First-principles data

ωB97M-V//r²SCAN+rVV10 run on fluorinated monoclinic HfO2(-111), with 18.3 F per nm², reaction Hf* + 4 F* + 3 H(Me2amd)(g) → Hf vacancy + HfF(Me2amd)3(g) + 3 HF(g) (Me2amd = N,N'-dimethylacetamidinate) at a top Hf atom (originally bonded to already come out onto the surface, 6.3 Å from its site, and has 6 F), in a rebuilt form of the surface, 1.31 nm² cell (remark: r2SCAN+rVV10 missed its lab check on which materials etch; the surface has many rebuilt forms, and lower ones may exist; the surface is metastable, as it has a lower form) finished: total reaction energy per atom removed = 4.03 eV
ωB97M-V//r²SCAN+rVV10 run on crystalline In2O3 [Ia-3], etch reaction 1/2 In2O3(s) + 3 HCl(g) + en(g) → InCl3(en)(g) + 1.5 H2O(g) (en = ethylenediamine) (remark: only r2SCAN+rVV10 has a lab check's verdict; the last uptake includes an O atom's return to its site) finished: total reaction energy per atom removed = -2.01 eV
ωB97M-V//r²SCAN+rVV10 run on β-ZrF4(100) surface, reaction Zr* + 4 F* + 3 HBr(g) → Zr vacancy + ZrFBr3(g) + 3 HF(g) at a top Zr atom (originally bonded to 6 F), 1.54 nm^2 surface supercell (remark: r2SCAN+rVV10 missed its lab check on which materials etch) finished: total reaction energy per atom removed = 4.13 eV
RPBE//r²SCAN+rVV10 run on AlF3/α-AlF3(01-12) with one AlF3 unit added, reaction Al* + 3 F* + Ga(NMe2)3(g) → AlF2(NMe2)(g) + GaF(NMe2)2(g) at the added Al atom (originally bonded to 5 F), 1.92 nm^2 surface supercell (remark: r2SCAN+rVV10 missed its lab check on which materials etch) finished: total reaction energy per atom removed = 1.83 eV
RPBE//r²SCAN+rVV10 run on a-ZrF4, reaction Zr* + 4 F* + 2 CH4(g) → Zr vacancy + ZrF2(CH3)2(g) + 2 HF(g) at a top Zr atom (originally bonded to 6 F), 1.39 nm^2 surface supercell (remark: r2SCAN+rVV10 missed its lab check on which materials etch; one site of one small amorphous model) finished: total reaction energy per atom removed = 6.08 eV
HSE06-D3(BJ)//r²SCAN+rVV10 run on HfF4(100) with one added HfF4 unit, reaction Hf* + 4 F* + SiCl4(g) → HfF3Cl(g) + SiFCl3(g) at the added Hf atom (originally bonded to 6 F), 1.52 nm^2 surface supercell (remark: r2SCAN+rVV10 missed its lab check on which materials etch) finished: total reaction energy per atom removed = 1.38 eV
HSE06-D3(BJ)//r²SCAN+rVV10 run on crystalline CuCl2 [C2/m], etch reaction CuCl2(s) + CH3CN(g) → CuCl2(CH3CN)(g) (remark: only r2SCAN+rVV10 has a lab check's verdict) finished: total reaction energy per atom removed = 1.13 eV
rev-vdW-DF2//r²SCAN+rVV10 run on Cu(111) with an adatom, reaction Cu* + 2 HCl(g) + TMEDA(g) → CuCl2(TMEDA)(g) + H2(g) (TMEDA = tetramethylethylenediamine) at the added Cu atom (originally bonded to 3 Cu), 1.37 nm^2 surface supercell (remark: not checked against measurements) finished: total reaction energy per atom removed = -1.11 eV
RPBE//r²SCAN+rVV10 run on crystalline LaCl3 [P63/m], etch reaction LaCl3(s) + Hacac(g) → LaCl2(acac)(g) + HCl(g) (remark: only r2SCAN+rVV10 has a lab check's verdict) finished: total reaction energy per atom removed = 1.04 eV
rev-vdW-DF2//r²SCAN+rVV10 run on crystalline MgCl2 [R-3m], etch reaction MgCl2(s) + 2 Hacac(g) → Mg(acac)2(g) + 2 HCl(g) (remark: only r2SCAN+rVV10 has a lab check's verdict) finished: total reaction energy per atom removed = 1.35 eV
HSE06-D3(BJ)//r²SCAN+rVV10 run on (0001) LaF3 surface, reaction La* + 3 F* + Zn(C2H5)2(g) → La vacancy + LaF2(C2H5)(g) + ZnF(C2H5)(g) at a top La atom (originally bonded to 9 F), 1.33 nm^2 surface supercell (remark: r2SCAN+rVV10 missed its lab check on which materials etch) finished: total reaction energy per atom removed = 7.34 eV
RPBE//r²SCAN+rVV10 run on crystalline MgO [Fm-3m], etch reaction MgO(s) + 2 Hhfac(g) → Mg(hfac)2(g) + H2O(g) (remark: only r2SCAN+rVV10 has a lab check's verdict) finished: total reaction energy per atom removed = -0.56 eV
rev-vdW-DF2//r²SCAN+rVV10 run on Al2O3(0001) (α phase, bare surface), reaction Al* + 3 HCl(g) + CO(g) → Al vacancy holding 3 H + AlCl3(CO)(g) at a top Al atom (originally bonded to 3 O), 1.37 nm^2 surface supercell (remark: not checked against measurements) finished: total reaction energy per atom removed = -1.75 eV
ωB97M-V//r²SCAN+rVV10 run on crystalline ZnCl2 [Pna21], etch reaction ZnCl2(s) + 2 Hacac(g) → Zn(acac)2(g) + 2 HCl(g) (remark: only r2SCAN+rVV10 has a lab check's verdict) finished: total reaction energy per atom removed = 1.76 eV
HSE06-D3(BJ)//r²SCAN+rVV10 run on fluorinated monoclinic HfO2(-111) surface at a F coverage of 18.3 nm⁻², reaction Hf* + 4 F* + 2 HBr(g) → Hf vacancy + HfF2Br2(g) + 2 HF(g) at a top Hf atom (originally bonded to already come out onto the surface, 6.3 Å from its site, and has 6 F), 1.31 nm² cell of a rebuilt version of the surface (remark: r2SCAN+rVV10 missed its lab check on which materials etch; the surface has many rebuilt forms, and lower ones may exist; the surface is metastable, as it has a lower form) finished: total reaction energy per atom removed = 2.86 eV
r²SCAN+rVV10 run on (111) CaF2 surface, reaction Ca* + 2 F* + Hhfac(g) → Ca vacancy + CaF(hfac)(g) + HF(g) at a top Ca atom (originally bonded to 7 F), 1.52 nm^2 surface supercell (remark: this method missed its lab check on which materials etch) finished: total reaction energy per atom removed = 5.70 eV
ωB97M-V//r²SCAN+rVV10 run on fluorinated β-Ga2O3(010) with 11.6 F/nm², reaction Ga* + 3 F* + 2 SiCl4(g) → Ga vacancy + GaFCl2(g) + 2 SiFCl3(g) at a top Ga atom (originally bonded to 3 F and 2 O), 1.37 nm^2 surface supercell (remark: r2SCAN+rVV10 missed its lab check on which materials etch; the surface is metastable, as it has a lower form) finished: total reaction energy per atom removed = 3.04 eV
r²SCAN+rVV10 run on fivefold site of ScF3(100), reaction Sc* + 3 F* + 3 SiI4(g) → Sc vacancy + ScI3(g) + 3 SiFI3(g) at a top Sc atom (originally bonded to 5 F), 1.62 nm^2 surface supercell (remark: this method missed its lab check on which materials etch; the vacancy's form may be peculiar to r2SCAN+rVV10) finished: total reaction energy per atom removed = 4.31 eV
rev-vdW-DF2//r²SCAN+rVV10 run on fivefold site of GaF3(01-12), reaction Ga* + 3 F* + PMe3(g) → Ga vacancy + GaF3(PMe3)(g) at a top Ga atom (originally bonded to 5 F), 2.01 nm^2 surface supercell (remark: not checked against measurements) finished: total reaction energy per atom removed = 2.09 eV
HSE06-D3(BJ)//r²SCAN+rVV10 run on fluorinated w-ZnO(10-10) (11.9 F/nm²), reaction Zn* + 2 F* + N2H4(g) → Zn vacancy + ZnF2(N2H4)(g) at a top Zn atom (originally bonded to 4 F and 1 O), 1.34 nm^2 surface supercell (remark: not checked against measurements; the surface is metastable, as it has a lower form) finished: total reaction energy per atom removed = 1.57 eV
rev-vdW-DF2//r²SCAN+rVV10 run on clean Cu2O(111), reaction Cu* + CH3COOH(g) → Cu vacancy holding 1 H + Cu(CH3COO)(g) at a top Cu atom (originally bonded to 1 O), 1.24 nm^2 surface supercell (remark: r2SCAN+rVV10 missed its lab check on which materials etch; its electronic state is in doubt) finished: total reaction energy per atom removed = 2.11 eV
rev-vdW-DF2//r²SCAN+rVV10 run on (111) SrF2 surface, reaction Sr* + 2 F* + H2(g) → Sr vacancy + SrHF(g) + HF(g) at a top Sr atom (originally bonded to 7 F), 1.29 nm^2 surface supercell (remark: r2SCAN+rVV10 missed its lab check on which materials etch) finished: total reaction energy per atom removed = 8.43 eV
HSE06-D3(BJ)//r²SCAN+rVV10 run on a-AlOF, reaction Al* + 3 F* + CH4(g) → Al vacancy + AlF2(CH3)(g) + HF(g) at a top Al atom (originally bonded to 4 F and 2 O), 1.39 nm² cell of a rebuilt version of the surface (remark: r2SCAN+rVV10 missed its lab check on which materials etch; one site of one small amorphous model) finished: total reaction energy per atom removed = 6.91 eV
r²SCAN+rVV10 run on crystalline InF3 [R-3c], etch reaction InF3(s) + HBr(g) → InF2Br(g) + HF(g) finished: total reaction energy per atom removed = 2.78 eV